Within r2SCAN+rVV10, a surface Co atom (bonded to 7 Si, and to S of the adsorbate; 0.3 Å below the adsorbate-free surface's top heavy atom) beside intact adsorbed EtSH on bare CoSi2(111), ending in a Si-Co-Si trilayer (coverage 0.91 per nm²) is found to have a Co-Si bond length (min) of 2.30 Å, a largest bonded Co–Si distance of 2.52 Å and a r(Co_surf–S_ads) of 2.23 Å.